Simulation summary

In4P3Sb (I-42m) | DFT-r2SCAN (remark: doubtful: it includes the strain energy of another functional's geometry) | ΔHf: -0.3 eV per atom